[LAK on r²SCAN geometries] amorphous In-Zn oxide (In:Zn = 1:5), O atom (bonded to 1 In and 3 Zn; 2.71 Å from the defect) at interstitial H (charge -1; as H on metal; nearest metals Zn at 1.7 Å, Zn at 1.9 Å, In at 2.5 Å, Zn at 2.6 Å and Zn at 2.7 Å) (remark: such values missed their lab check; a learned potential made the glass; usually not the lowest form at this charge): C_Q (e²qQ/h) of ¹⁷O = -2.10 MHz
[LAK on r²SCAN geometries] indium gallium oxide (amorphous, 3 In per 1 Ga), O atom (bonded to 2 In and 2 Ga; to 2 In and 1 Ga without the defect; 2.92 Å from the defect) at an O vacancy holding one H (charge +1; as H on metal; the missing O was bonded to 3 In and 1 Ga; nearest metals Ga at 1.7 Å, In at 2.2 Å, In at 2.5 Å, Ga at 3.3 Å and In at 3.4 Å) (remark: such values missed their lab check; a learned potential made the glass): C_Q (e²qQ/h) of ¹⁷O = 2.56 MHz
[r2SCAN] indium zinc oxide (amorphous, 1 In per 1 Zn), O atom (bonded to 3 In and 1 Zn; 2.96 Å from the defect) at interstitial H (charge -1; as H on metal; nearest metals Zn at 1.6 Å, In at 2.1 Å, In at 2.3 Å, Zn at 2.6 Å and Zn at 3.1 Å) (remark: such values missed their lab check; a learned potential made the glass; usually not the lowest form at this charge; includes a lasting rearrangement of the glass): C_Q (e²qQ/h) of ¹⁷O = 2.74 MHz, quadrupolar asymmetry parameter ηQ = 0.87
[r2SCAN] amorphous InGaZnO4 quenched at 270 K/ps, O atom (bonded to 2 In and 2 Ga; 3.80 Å from the defect) at interstitial H (charge +1; as a hydroxyl; nearest metals Zn at 2.4 Å, Zn at 2.5 Å, Zn at 2.6 Å, Ga at 2.6 Å and In at 2.6 Å) (remark: such values missed their lab check; a learned potential made the glass): C_Q (e²qQ/h) of ¹⁷O = 3.24 MHz, quadrupolar asymmetry parameter ηQ = 0.27
[HSE06 on r²SCAN geometries] indium gallium oxide (amorphous, 1 In per 1 Ga), O atom (bonded to 3 In; to 4 In and 1 Ga without the defect; 3.12 Å from the defect) at interstitial H (charge +1; as a hydroxyl; nearest metals Ga at 2.4 Å, In at 2.7 Å, Ga at 3.0 Å, Ga at 3.0 Å and In at 3.1 Å) (remark: such values missed their lab check; a learned potential made the glass): C_Q (e²qQ/h) of ¹⁷O = 5.78 MHz
[LAK on r²SCAN geometries] indium zinc oxide (amorphous, 1 In per 3 Zn), O atom (bonded to 4 Zn; 3.92 Å from the defect) at interstitial H (charge +1; as a hydroxyl; nearest metals Zn at 2.3 Å, Zn at 2.3 Å, Zn at 2.5 Å, Zn at 2.5 Å and In at 2.6 Å) (remark: such values missed their lab check; a learned potential made the glass): C_Q (e²qQ/h) of ¹⁷O = 3.91 MHz
[r²SCAN with semicore states] In2O3 in the amorphous state, O atom (bonded to 4 In at 2.08 to 2.26 Å), melt-quench model no. 3, without defects (remark: such values missed their lab check; a learned potential made the glass): C_Q (e²qQ/h) of ¹⁷O = 1.63 MHz
[LAK on r²SCAN geometries] amorphous 1:3:6 indium-gallium-zinc oxide, O atom (bonded to 2 Ga and 2 Zn; 3.30 Å from the defect) at an O vacancy (charge 0; the missing O was bonded to 1 Ga and 2 Zn; nearest metals Zn at 1.6 Å, Ga at 1.6 Å, Zn at 2.2 Å, Zn at 2.6 Å and Ga at 3.3 Å) (remark: such values missed their lab check; a learned potential made the glass; the sign means little, as η is near 1): C_Q (e²qQ/h) of ¹⁷O = -2.81 MHz
[LAK on r²SCAN geometries] amorphous 4:2:3 indium-gallium-zinc oxide, O atom (bonded to 3 In and 1 Zn; 2.71 Å from the defect) at interstitial H (charge -1; as a hydroxyl; nearest metals Zn at 2.5 Å, In at 2.5 Å, In at 2.5 Å, In at 2.7 Å and Zn at 2.9 Å) (remark: such values missed their lab check; a learned potential made the glass; it may ionize in a larger cell; metals trap two of the electrons, and in HSE06 such forms are almost never as stable as charge +1): C_Q (e²qQ/h) of ¹⁷O = 2.12 MHz
[LAK on r²SCAN geometries] amorphous In-Ga-Zn oxide (In:Ga:Zn = 1:1:2), O atom (bonded to 1 In and 3 Zn; 3.25 Å from the defect) at an O vacancy (charge +2; the missing O was bonded to 1 In, 1 Ga and 2 Zn; nearest metals Zn at 1.8 Å, In at 2.3 Å, Zn at 2.5 Å, Zn at 3.0 Å and Ga at 3.1 Å) (remark: such values missed their lab check; a learned potential made the glass; includes a lasting rearrangement of the glass): C_Q (e²qQ/h) of ¹⁷O = 4.89 MHz
[HSE06 on r²SCAN geometries] amorphous In-Ga-Zn oxide (In:Ga:Zn = 4:1:1), O atom (bonded to 1 Ga and 3 Zn at 1.83 to 2.19 Å), defect-free, quenched sample 1 (remark: such values missed their lab check; a learned potential made the glass): C_Q (e²qQ/h) of ¹⁷O = -1.48 MHz
[r2SCAN] amorphous 2:1:1 indium-gallium-zinc oxide, O atom (bonded to 2 In and 1 Ga; 3.91 Å from the defect) at interstitial H (charge -1; as H on metal; nearest metals Zn at 1.6 Å, Ga at 1.8 Å, In at 3.0 Å, In at 3.2 Å and Zn at 3.3 Å) (remark: such values missed their lab check; a learned potential made the glass; usually not the lowest form at this charge): C_Q (e²qQ/h) of ¹⁷O = 5.33 MHz, quadrupolar asymmetry parameter ηQ = 0.42
[LAK on r²SCAN geometries] amorphous 1:1:4 indium-gallium-zinc oxide, O atom (bonded to 2 Ga and 1 Zn; 1.94 Å from the defect) at an O vacancy (charge +2; the missing O was bonded to 1 In, 1 Ga and 2 Zn; nearest metals Ga at 2.0 Å, Zn at 2.1 Å, Zn at 2.6 Å, In at 2.7 Å and Zn at 3.2 Å) (remark: such values missed their lab check; a learned potential made the glass; includes a lasting rearrangement of the glass): C_Q (e²qQ/h) of ¹⁷O = 6.09 MHz
[r2SCAN] amorphous In-Ga-Zn oxide (In:Ga:Zn = 3:2:1), O atom (bonded to 1 In and 2 Ga; 2.62 Å from the defect) at an O vacancy (charge +2; the missing O was bonded to 3 In and 1 Ga; nearest metals Ga at 2.1 Å, In at 2.3 Å, In at 2.4 Å, In at 2.8 Å and Zn at 2.9 Å) (remark: such values missed their lab check; a learned potential made the glass; includes a lasting rearrangement of the glass): C_Q (e²qQ/h) of ¹⁷O = 4.68 MHz, quadrupolar asymmetry parameter ηQ = 0.85